Simulation summary

Formula  Case  Method  Remark  log10 of the fractional coverage of physisorbed or chemisorbed intact molecules in equilibrium with the gas at 250 °C, not counting reactions
hydroxylated (-111) surface of monoclinic HfO<sub>2</sub> with terminal and bridging OH coverages of 2.3 and 2.3 nm⁻², respectively  bis(ethylcyclopentadienyl)ruthenium adsorbed on a full inhibitor layer of (dimethylamino)trimethylsilane (bound by SiMe3(NMe2) + H* → SiC3H9* + C2H7N; 3.1 per nm²), 1.31 nm² cell, gas at 10 Pa  transition-state theory on HSE06-D3(BJ)//r²SCAN+rVV10  not checked against measurements; crowded by its periodic images; with estimated vibrations  -8.1